BSE on r²SCAN gives chlorotrifluoromethane (R3m) a Cl K-edge linear dichroism of 1.02 Mb and a redshift of the first chlorine K-edge peak from the conduction band onset by the Bethe-Salpeter equation of 7.0 eV.
BSE on r²SCAN predicts that chlorotrifluorosilane (R3m) has a Cl K-edge linear dichroism of 0.71 Mb and a redshift of the first chlorine K-edge peak from the conduction band onset by the Bethe-Salpeter equation of 4.4 eV.
BSE on r²SCAN gives ClO₂PF₆ (C2/c) a Cl K-edge linear dichroism of 1.38 Mb and a redshift of the first chlorine K-edge peak from the conduction band onset by the Bethe-Salpeter equation of 6.1 eV.